First-principles data

Q: What does r2SCAN give for Mg$_3$Ru$_2$PtSn$_3$(10$\bar{1}$0) surface (space group P$\bar{6}$2m) (6.5 Å film)?
A: The work function Φ is 4.4 eV.

Task: estimate the HSE06 result for TaNbSi(110) surface (space group Fmmm) (4.4 Å film).
Answer: work function Φ 4.0 eV

Task: estimate the HSE06 result for the (101) surface of NbRh (space group P4/mmm) (4.6 Å film) (remark: doubtful: the cells may differ in a second way, such as a distortion that only some of them made, so their differences needn't come from the stated change).
Answer: work function Φ 4.6 eV

Q: What does r2SCAN give for Ti$_5$Co$_4$Al(110) surface (space group P4/mmm) (6.1 Å film) (remark: doubtful)?
A: The work function Φ is 4.2 eV.

Q: What does PBEsol give for CaNi$_4$Sn$_2$(101) surface (space group I4/mcm) (13.6 Å film)?
A: The work function Φ is 4.0 eV.

Task: estimate the r2SCAN result for a (11$\bar{2}$0)-oriented slab of Pt$_2$NiAg (about 8 Å thick, with Cu for the outermost Ag).
Answer: work function Φ 4.8 eV

Task: estimate the r2SCAN+D3(BJ) result for Ti$_2$ZnSn(100) surface (space group I4/mmm) (6.0 Å film).
Answer: work function Φ 4.0 eV

Q: What does r2SCAN give for the (110) surface of La4AgIn (space group P4/mmm) (11.1 Å film)?
A: The work function Φ is 3.1 eV.

Q: What does LDA give for a (0001)-oriented slab of Y$_4$Ru$_2$Ag (about 8 Å thick (on the ordered crystal's own axes), with La for the outermost Y)?
A: The work function Φ is 2.5 eV.

Task: estimate the HSE06 result for Y$_4$AgIn(110) surface (space group P4/mmm) (7.5 Å film).
Answer: work function Φ 3.1 eV

Q: What does PBEsol give for TaVGe(100) surface (space group P4/nmm) (7.1 Å film)?
A: The work function Φ is 4.4 eV.

Q: What does r2SCAN give for Hf$_2$MoSi$_2$(100) surface (space group P4/mbm) (6.6 Å film)?
A: The work function Φ is 4.1 eV.

Task: estimate the vdW-DF-cx result for Pt$_5$Pd$_4$(010) surface (space group Immm) (16.5 Å film).
Answer: work function Φ 5.1 eV

Task: estimate the r2SCAN result for TiTaW$_4$(100) surface (space group Cmmm) (4.5 Å film).
Answer: work function Φ 4.6 eV

Task: estimate the r2SCAN result for MgTiIrAl(110) surface (space group F$\bar{4}$3m) (8.8 Å film).
Answer: work function Φ 4.0 eV

Task: estimate the LDA result for a nanosheet of ZrTiSe$_2$Te$_2$ (space group P2/m) (2 layers).
Answer: work function Φ 5.3 eV